DFT results

Sr3Hf3Al16 (C2/m), -3% biaxial strain in the (001) plane, other dimensions held by DFT (PBE) => calculated band gap 0.0 eV
CuIn (#166), on the lattice of AuIn by DFT (PBE) (remark: doubtful: it relaxed to a cell whose proportions differ from the given one's by over 8%) => density of states within about 0.2 eV of the Fermi level 0.418 states/eV per atom
ordered Zr0.5Ti0.5N (#123) by DFT (PBEsol) => elastic Debye temperature 775.0 K
GdNi5 (#191) by PBE+U => density of states within about 0.2 eV of the Fermi level 1.091 states/eV per atom, spin polarisation near the Fermi level -11.87 %
Cd4Mn2Se3Te3 (#6), -3.6% biaxial strain in the (001) plane by r2SCAN meta-GGA => net magnetic moment 0.8 μB per atom
Si3CGe2 (#156), +0.75% biaxial strain in the (0001) plane by PET-OMat-S (machine-learned potential) => volume 18 Å³ per atom
GeSi2O6 (#5), +1% biaxial strain in the (001) plane by PET-MAD-S 1.6 (machine-learned potential) => volume 13 Å³ per atom
ordered Mg0.375Zn0.625Te (#6) by MACE-MPA-0 (machine-learned potential) => bulk modulus 42 GPa